[r2SCAN with semicore states] amorphous InGaZnO4 with a low mass density of 5.24 g cm⁻³, O atom (bonded to 1 Ga and 2 Zn at 1.82 to 1.97 Å), melt-quench model no. 7, without defects (remark: such values missed their lab check; a learned potential made the glass): nuclear quadrupole coupling constant C_Q of ¹⁷O = 4.85 MHz